DFT results

| crystal | symmetry | case | method | bulk elastic modulus [GPa] |
|---|---|---|---|---|
| orthorhombic Zr2CoNiGe2 | Pmc2_1 | 1:1 superlattice | DFT (PBEsol) | 170 |
| Co2PtNi3 | Amm2 | - | SevenNet-0 (machine-learned potential) | 234 |